Computed values

Q: What does PET-OMAD-S (machine-learned potential) give for cubic Nb4AlTe8 (#216) (+1.5% biaxial strain in the (111) plane)?
A: The elastic strain energy is 3.352 meV/atom and the mean in-plane stress σ_∥ (positive = tensile) is 1.368 GPa.

Q: What does DFT-PBEsol give for hexagonal trisodium antimonide (#194) (+3% uniaxial strain along [1-100], other dimensions held)?
A: The elastic strain energy is 2.201 meV/atom and the uniaxial stress (tension positive) is 1.150 GPa.

Task: estimate the PET-OMat-S+D3(BJ) (machine-learned potential) result for vacancy-ordered double perovskite Rb2SnBr6 (Fm-3m) (+1% biaxial strain in the (110) plane, other dimensions held).
Answer: elastic strain energy 0.683 meV/atom and mean in-plane stress σ_∥ (positive = tensile) 0.302 GPa

Task: estimate the DFT (r2SCAN) result for ilmenite-type potassium metaantimonate (+6.75% shear strain between [0001] and [11-20]).
Answer: elastic strain energy 5.994 meV/atom and shear component of the stress tensor 1.875 GPa

Q: What does PET-OMat-S (machine-learned potential) give for orthorhombic PbSnSSe (#25) (-4.5% uniaxial strain along [001], other dimensions held)?
A: The elastic strain energy is 10.75 meV/atom and the uniaxial stress (tension positive) is -2.820 GPa.

Task: estimate the DFT (r2SCAN) result for rock-salt tin monotelluride (#225) (-1.5% biaxial strain in the (001) plane).
Answer: elastic strain energy 6.316 meV/atom and mean in-plane stress σ_∥ (positive = tensile) -2.153 GPa

Task: estimate the DFT (LDA) result for carobbiite (potassium fluoride) (+1.5% uniaxial strain along [111]).
Answer: elastic strain energy 0.155 meV/atom and uniaxial stress (tension positive) 0.577 GPa

Task: estimate the MACE-MPA-0 (machine-learned potential) result for cubic BZO (#221) (+4.5% biaxial strain in the (001) plane, other dimensions held).
Answer: elastic strain energy 61.10 meV/atom and mean in-plane stress σ_∥ (positive = tensile) 12.54 GPa

Q: What does rigid-ion Morse (force field) give for orthorhombic GeSnO4 (#65) (-3% uniaxial strain along [010])?
A: The elastic strain energy is 15.31 meV/atom and the uniaxial stress (tension positive) is -15.86 GPa.

Q: What does PET-OMAD-S (machine-learned potential) give for Tl-2201 (Tl2201) (#139) (+3% biaxial strain in the (100) plane)?
A: The elastic strain energy is 11.64 meV/atom and the mean in-plane stress σ_∥ (positive = tensile) is 3.896 GPa.

Task: estimate the PET-OMat-S (machine-learned potential) result for monoclinic InGaAlP3 (#8) (+1.5% biaxial strain in the (100) plane).
Answer: elastic strain energy 4.791 meV/atom and mean in-plane stress σ_∥ (positive = tensile) 2.229 GPa

Q: What does GFN1-xTB (tight binding) give for a 2D sheet of molybdenum(IV) sulfide (+1.5% biaxial strain in its plane)?
A: The elastic strain energy is 4.648 meV/atom and the average in-plane stress (tensile positive) is 1.551 N/m.

Task: estimate the PET-OMAD-S (machine-learned potential) result for orthorhombic TaTiSi2 (#65) (-0.8% biaxial strain in the (010) plane).
Answer: elastic strain energy 2.178 meV/atom and mean in-plane stress σ_∥ (positive = tensile) -2.973 GPa

Task: estimate the PBE+D3(BJ) result for SrAgAs (P63/mmc) (+2.4% uniaxial strain along [1-100]).
Answer: elastic strain energy 4.358 meV/atom and uniaxial stress (tension positive) 2.443 GPa

Task: estimate the PET-OMat-S (machine-learned potential) result for monoclinic InGaAlN3 (#8) (-1.2% biaxial strain in the (010) plane).
Answer: elastic strain energy 3.556 meV/atom and mean in-plane stress σ_∥ (positive = tensile) -3.801 GPa

Task: estimate the DFT (r2SCAN) result for La-123 (LaBCO) (-3% biaxial strain in the (001) plane) (remark: doubtful).
Answer: elastic strain energy 24.23 meV/atom